Calculated properties

* a shorted capacitor of wurtzite Ga0.67Sc0.33N (0001) between Al-ended IrAl(001) electrodes, 8 cation planes thick, ordered alloy with zigzag chains of the rarer cation, CsCl-type IrAl strained to fit the film, abrupt single-domain model: spin-polarized r²SCAN+rVV10 on geometries relaxed without spin (remark: the same calculation in r2SCAN+rVV10 missed its lab check; includes any change in the interface's bonding) change in the electron barrier on polarization switching (pointing away from the electrode minus toward it) -1.22 eV
* a shorted capacitor of wurtzite Al0.67Sc0.33N (0001) on Pt(111) and under W-ended WN(0001), 8 cation planes thick, ordered alloy with zigzag chains of the rarer cation, fcc Pt and NiAs-type WN strained to fit the film, abrupt single-domain model, at the bottom electrode: LDA on r²SCAN+rVV10 geometries (remark: the same calculation in r2SCAN+rVV10 missed its lab check; includes any change in the interface's bonding) change in the electron barrier on polarization switching (pointing away from the electrode minus toward it) -0.39 eV
* Ru/o-ZrO₂/Ru stack in short circuit ((111)-oriented Pca2_1 film, (0001)-oriented metal), 6 cation planes thick, hcp Ru strained to fit the film, abrupt single-domain model, polarization counted from cubic fluorite, with 1/2 O added for each outermost cation at its top interface, at the bottom electrode: PBEsol with a finer k-mesh on r²SCAN+rVV10 geometries (remark: the same calculation in r2SCAN+rVV10 missed its lab check; includes any change in the interface's bonding) change in the electron barrier on polarization switching (pointing away from the electrode minus toward it) -0.18 eV
* Zr/o-HfO₂/Zr stack in short circuit ((001)-oriented Pca2_1 film, (0001)-oriented metal), hcp zirconium constrained to the film's in-plane cell, film 8 cationic layers thick, one domain, sharp interfaces, polarization defined against the cubic fluorite parent: LDA on r²SCAN+rVV10 geometries (remark: the same calculation in r2SCAN+rVV10 missed its lab check; the electrode is strained by up to 7.1%; an electrode reconstructed; includes any change in the interface's bonding) change in the electron barrier on polarization switching (pointing away from the electrode minus toward it) -0.25 eV
* Pt(111)/wz-Al₀.₆₇Sc₀.₃₃N(0001)/Pt(111) heterostructure under short-circuit conditions, 8 cation planes thick, ordered alloy with zigzag chains of the rarer cation, fcc Pt strained to fit the film, abrupt single-domain model, with Al in place of the metal of the electrode's first plane at its top interface, at the top electrode: r²SCAN+rVV10 (remark: this method missed its lab check; an electrode reconstructed; includes any change in the interface's bonding) change in the electron barrier on polarization switching (pointing away from the electrode minus toward it) 0.78 eV, effective screening length 0.033 Å
* W/o-Hf₀.₅Zr₀.₅O₂/W stack in short circuit ((001)-oriented Pca2_1 film, (110)-oriented metal), 8 cation planes thick, ordered alloy, bcc W strained to fit the film, abrupt single-domain model, polarization counted from cubic fluorite, with 1/2 O added for each outermost cation at its top interface, at the top electrode: TASK on r²SCAN+rVV10 geometries (remark: the same calculation in r2SCAN+rVV10 missed its lab check; includes any change in the interface's bonding) change in the electron barrier on polarization switching (pointing away from the electrode minus toward it) 0.21 eV
* Co/o-HfO₂/Co stack in short circuit ((111)-oriented Pca2_1 film, (0001)-oriented metal), hcp cobalt constrained to the film's in-plane cell, film 6 cationic layers thick, one domain, sharp interfaces, polarization defined against the cubic fluorite parent: PBEsol on r²SCAN+rVV10 geometries (remark: the same calculation in r2SCAN+rVV10 missed its lab check; an electrode reconstructed; includes any change in the interface's bonding) change in the electron barrier on polarization switching (pointing away from the electrode minus toward it) -0.09 eV
* polar Pca2_1 Hf₀.₅Zr₀.₅O₂(001) slab between the N faces of two TiN(111) electrodes shorted together, 8 cation planes thick, ordered alloy, rock-salt TiN strained to fit the film, abrupt single-domain model, polarization counted from cubic fluorite, with 1 O added for each outermost cation at its top interface, at the top electrode: r²SCAN+rVV10 (remark: this method missed its lab check; an electrode reconstructed; sensitive to spin; includes any change in the interface's bonding) change in the electron barrier on polarization switching (pointing away from the electrode minus toward it) 1.54 eV, effective screening length 0.117 Å
* MFM capacitor at 0 V (ferroelectric: Pca21 Hf₀.₅Zr₀.₅O₂ (111), both electrodes: Ir (111)), 6 cation planes thick, ordered alloy, fcc Ir strained to fit the film, abrupt single-domain model, polarization counted from cubic fluorite, with 1/2 F added for each outermost cation at its top interface, at the top electrode: TASK on r²SCAN+rVV10 geometries (remark: the same calculation in r2SCAN+rVV10 missed its lab check; includes any change in the interface's bonding) change in the electron barrier on polarization switching (pointing away from the electrode minus toward it) -0.16 eV
* Mo(110)/wz-Al₀.₆₇Sc₀.₃₃N(0001)/Mo(110) heterostructure under short-circuit conditions, 8 cation planes thick, ordered alloy with zigzag chains of the rarer cation, bcc Mo strained to fit the film, abrupt single-domain model, with 1 N removed and 1 O added for each outermost cation at its top interface, at the bottom electrode: PBEsol on r²SCAN+rVV10 geometries (remark: the same calculation in r2SCAN+rVV10 missed its lab check; includes any change in the interface's bonding) change in the electron barrier on polarization switching (pointing away from the electrode minus toward it) -0.56 eV
* a shorted capacitor of tetragonal (P4mm) PbZr0.5Ti0.5O3 (001) between Ni-ended NiAl(001) electrodes, 16 cation planes thick, ending in (Zr,Ti)O2 below and PbO above, ordered alloy, CsCl-type NiAl strained to fit the film, abrupt single-domain model, at the bottom electrode: PBEsol with a finer k-mesh on r²SCAN+rVV10 geometries (remark: the same calculation in r2SCAN+rVV10 missed its lab check; carriers spilled into the film in r2SCAN+rVV10, so barriers and fields reflect a pinned band edge, not the interface; includes any change in the interface's bonding) change in the electron barrier on polarization switching (pointing away from the electrode minus toward it) 1.36 eV
* Ru/o-Hf₀.₅Zr₀.₅O₂/Ru stack in short circuit ((111)-oriented Pca2_1 film, (0001)-oriented metal), 6 cation planes thick, ordered alloy, hcp Ru strained to fit the film, abrupt single-domain model, polarization counted from cubic fluorite, with Zr in place of all the outermost cations at its top interface, at the bottom electrode: PBEsol on r²SCAN+rVV10 geometries (remark: the same calculation in r2SCAN+rVV10 missed its lab check; includes any change in the interface's bonding) change in the electron barrier on polarization switching (pointing away from the electrode minus toward it) -0.18 eV
* shorted capacitor of polar (Pca21) Hf0.5Zr0.5O2 (001) on Ti-ended TiN(111) and under Mo(110), 8 cation planes thick, ordered alloy, rock-salt TiN and bcc Mo strained to fit the film, abrupt single-domain model, polarization counted from cubic fluorite, at the bottom electrode: RPBE on r²SCAN+rVV10 geometries (remark: the same calculation in r2SCAN+rVV10 missed its lab check; includes any change in the interface's bonding) change in the electron barrier on polarization switching (pointing away from the electrode minus toward it) 0.56 eV